Computed values

Compound	Symmetry	Method	Result
In3IBrCl	P21/m	r2SCAN+rVV10	DOS-weighted average of E − E_VBM over occupied Br 4p states -3.15 eV; Cl 3p orbital occupancy per atom 5.4; DOS-weighted average of E − E_VBM over occupied Cl 3p states -3.81 eV
yttrium gold telluride YAuTe2	Cm, monoclinic	r2SCAN+rVV10	DOS-weighted average of E − E_VBM over occupied Te 5p states -3.01 eV
cesium neptunium chloride CsNpCl6	R-3m, rhombohedral	r2SCAN+U	DOS-weighted average of E − E_VBM over occupied Cl 3p states -1.47 eV
cesium cerium silver telluride Cs2CeAg2Te4	C2/m, monoclinic	r2SCAN+rVV10	DOS-weighted average of E − E_VBM over occupied Ce 4f states -0.90 eV; Te 5s orbital occupancy per atom 1.8; DOS-weighted average of E − E_VBM over occupied Te 5s states -10.69 eV; Te 5p orbital occupancy per atom 4.7; DOS-weighted average of E − E_VBM over occupied Te 5p states -1.99 eV
H2KS2Tl	I4/m, tetragonal	r2SCAN	DOS-weighted average of E − E_VBM over occupied H 1s states -4.65 eV; S 3p orbital occupancy per atom 4.8; DOS-weighted average of E − E_VBM over occupied S 3p states -1.89 eV
Pb3Se2Te	C2/c, monoclinic	r2SCAN+rVV10	DOS-weighted average of E − E_VBM over occupied Te 5p states -2.15 eV; Se 4p orbital occupancy per atom 4.6; DOS-weighted average of E − E_VBM over occupied Se 4p states -2.40 eV
Cl3GeRb	P2_1/m, monoclinic	r2SCAN+rVV10	DOS-weighted average of E − E_VBM over occupied Cl 3p states -2.13 eV
Cu3S2Se2Ta	Cmm2, orthorhombic	r2SCAN	DOS-weighted average of E − E_VBM over occupied S 3p states -3.79 eV